At the ωB97M-V/C-PCM//B3LYP-D4 level, H₃PO₄-induced splitting of Zr(OH)₃-OZr(OH)₃ (ZrO₂ model cluster) at its Zr–O bond under aqueous conditions (1 M etchant, 3 more waters treated explicitly, bond from the metal to the incoming group forms first) (remark: this method missed its lab check; no saddle was found, so a constrained structure stands in for it; includes the metal's uptake of water; the metal may hold too few waters; forms with a further bridge, which can be much lower, were left out) shows a Gibbs energy of the fourth transition state relative to the separated reactants (Zr-O breaks, 25 °C) of -57.2 kJ/mol.
At the r2SCAN+rVV10 level, the reaction HBpin → B(pin)* + H* (HBpin = pinacolborane) on clean TiN (100) facet (surface cell area 1.16 nm²) (remark: not checked against measurements) shows a reaction energy (from the separated reactants to the adsorbed products) of -0.85 eV.
At the r²SCAN level, rhodium metal (space group Fm-3m, #225) ((111)[11-2] shear at a constant hydrostatic pressure of 4 GPa, other stress components relaxed, stress and strain relative to the hydrostatic state) shows a strain normal to the plane (at 1.4% shear strain) of 0.0 %, a strain normal to the plane (at 3.5% shear strain) of 0.1 %, a strain normal to the plane (at 7% shear strain) of 0.4 %, a strain normal to the plane (at 10.5% shear strain) of 0.8 %, a strain normal to the plane (at 12.2% shear strain) of 1.1 % and a strain normal to the plane (at 14% shear strain) of 1.5 %.
At the optB88-vdW//rev-vdW-DF2 level, CN on Ni/Si-terminated NiSi(111) (remark: the same calculation in rev-vdW-DF2 missed its lab check) shows a formation energy (against CH4(g), NH3(g) and H2(g)) of 2.09 eV.